Calculations on orthorhombic Ag3PtY4 in Pmm2, no. 25 with r2SCAN yield a L* of 78, an a* of 6, a b* value of 9 and a C*ab of 10. Calculations on tetragonal AuRuLa2 in P4/mmm, no. 123 with r2SCAN yield a L* of 79, an a* of -3, a b* value of 2 and a C*ab of 4. Calculations on monoclinic Au8Mg2Ca in C2/m, no. 12 with r2SCAN yield a L* of 88, an a* of 0.00, a b* value of 6 and a C*ab of 6. Calculations on Sr3Pt2Bi3 in Cmcm with r2SCAN+rVV10 yield a L* of 70, an a* of 3, a b* value of -2 and a C*ab of 3. Calculations on Y4CuS3 in Cmmm with r2SCAN yield a L* of 72, an a* of -1, a b* value of 16 and a C*ab of 16. Calculations on BaAl in P63/mmc with r2SCAN+rVV10 yield a L* of 73, an a* of -2, a b* value of 5 and a C*ab of 6. Calculations on rhombohedral GaIn2Pd4Sr in R-3m, no. 166 with r2SCAN yield a L* of 80, an a* of 4, a b* value of 18 and a C*ab of 18. With r2SCAN, we obtain for HfWCr4 in F-43m a L* of 85, an a* of -1, a b* value of 1 and a C*ab of 2. With r2SCAN+rVV10, we obtain for Sr2SnGeN in P21/m a L* of 67, an a* of 2, a b* value of -2 and a C*ab of 3. Calculations on monoclinic Pd4La3Si2 in C2/m, no. 12 with r2SCAN yield a L* of 73, an a* of 4, a b* value of 4 and a C*ab of 6. Calculations on rhombohedral Hf2MgC in R-3m, no. 166 with r2SCAN yield a L* of 78, an a* of 0.00, a b* value of 1 and a C*ab of 1. With r2SCAN, we obtain for orthorhombic NiMoTi3 in Cmcm, no. 63 a L* of 82, an a* of 2, a b* value of 1 and a C*ab of 2. Calculations on cubic Fe4ZrSb in F-43m, no. 216 with r2SCAN yield a L* of 81, an a* of -1, a b* value of 3 and a C*ab of 3. With r2SCAN, we obtain for monoclinic ZrScC in C2/m, no. 12 a L* of 66, an a* of 2, a b* value of 7 and a C*ab of 7. With r2SCAN, we obtain for tetragonal ordered BaPd2Sb1.5P0.5 in P-4m2, no. 115 a L* of 72, an a* of 7, a b* value of 27 and a C*ab of 28. Calculations on tetragonal In4CuMg5 in P4/mmm, no. 123 with r2SCAN yield a L* of 93, an a* of 1, a b* value of 3 and a C*ab of 4. Calculations on hexagonal Sn2In3PtCa3 in P-62m, no. 189 with r2SCAN yield a L* of 82, an a* of -4, a b* value of 8 and a C*ab of 9. With r2SCAN, we obtain for Y4Pt3 in R-3 a L* of 78, an a* of -1, a b* value of 11 and a C*ab of 11. Calculations on triclinic RhPd3Bi2O8 in P-1, no. 2 with r2SCAN yield a L* of 60, an a* of 0.00, a b* value of -2 and a C*ab of 2. With r2SCAN, we obtain for KIr2As2 in I4/mmm a L* of 69, an a* of -2, a b* value of -2 and a C*ab of 2. With r2SCAN, we obtain for orthorhombic AgCu5Y6 in Cmmm, no. 65 a L* of 69, an a* of 4, a b* value of 6 and a C*ab of 7. Calculations on tetragonal Cu2Y3 in P4/mbm, no. 127 with r2SCAN yield a L* of 77, an a* of 7, a b* value of 10 and a C*ab of 13. With r2SCAN, we obtain for hexagonal AlMn4SiC2 in P-6m2, no. 187 a L* of 78, an a* of 1, a b* value of 4 and a C*ab of 4. Calculations on Ta2NbW in P4/mmm with r2SCAN yield a L* of 75, an a* of 2, a b* value of -1 and a C*ab of 2.